Computed values

| Formula | Symmetry | Method | Closest P-Zr contact [Å] | Nearest-neighbor Zr-Zr distance [Å] |
|---|---|---|---|---|
| Zr2P | Cmmm | rev-vdW-DF2 | 2.589 | 3.030 |